{"compound": "(112̄0)-oriented thallium indium disulfide-III surface", "system": "d_slab = 9.6 Å", "method": "DFT-PBEsol", "surface energy [J/m2]": 0.5}
{"compound": "(100)-oriented rutile-type cobalt fluoride surface", "system": "d_slab = 9.2 Å", "method": "DFT-PBEsol", "surface energy [J/m2]": 0.7}
{"compound": "(010)-oriented monoclinic cupric fluoride surface", "system": "d_slab = 4.6 Å", "method": "PET-MAD-S 1.6 (machine-learned potential)", "surface energy [J/m2]": 0.9}
{"compound": "(100)-oriented RuIr₅ surface", "space_group": "C2/m", "system": "d_slab = 8.8 Å", "method": "DFT (LDA)", "surface energy [J/m2]": 2.9}